Computed values

compound, space group, system, method, result
Pd5AuSn4, Immm, -, r²SCAN, mean atomic volume 19.3 Å^3/atom
GeSi13, Cm, uniaxial [010] strain of +0.8%, r²SCAN, maximum first-shell Ge–neighbour separation r_max 2.398 angstrom; average transverse strain -0.160 %